First-principles data

Calculations on CH₃N(CH)CH₂* on Al/Ir-terminated IrAl(110) with rev-vdW-DF2 (remark: this method missed its lab check) yield a formation energy taking CH₄(g), NH₃(g) and H₂(g) as reference states of 2.38 eV.
Calculations on wurtzite AlN with Nd on 16.7% of the cation sites (stress-free, one quasi-random Al40Nd8N48 cell, single domain) with r2SCAN+rVV10 (remark: not checked against measurements) yield an e33 piezoelectric coefficient of 1.32 C/m2, an e31 piezoelectric coefficient of -0.62 C/m2, an e15 piezoelectric coefficient of -0.48 C/m2 and a piezoelectric stress constant e31,f of a clamped thin film of -1.08 C/m2.